Simulation summary

crystal  space group  theory  energy relative to the C222 order with 100% unlike pairs [meV/atom]
Ag2K2S4Ti  P1  PBEsol  111.4